First-principles data

* L21 AlCu2Ti, +2% biaxial strain in the (110) plane, other dimensions held: PBEsol frequency of the lowest Γ-point optical mode (negative values denote imaginary frequencies) 123.4 cm-1
* Sc6Al2O (space group Fm-3m): TM formation energy from the elements -0.9 eV per atom